compound; case; method; remark; mean length of the P atom's bonds to the host (in the second atomic layer) [Å]
AlN (0001) surface, H-covered; neutral P atom on N's site, 3/4 of top-layer atoms capped by H, 1.00 nm² supercell; r2SCAN+rVV10; includes a rearrangement of the surface; 2.36